Computed values

Compound, Symmetry, Functional, Result
orthorhombic TiW5Ge2, "Pmma, no. 51", r2SCAN, volumetric mass density 14.80 g/cm3; E_hull (compound itself excluded from the hull) 139 meV/atom; atomization energy per atom 6.57 eV/atom; density of states at the Fermi level 0.44 per eV per atom
triclinic PdTi16V7O40, "P-1, no. 2", HSE06, computed bandgap 1.37 eV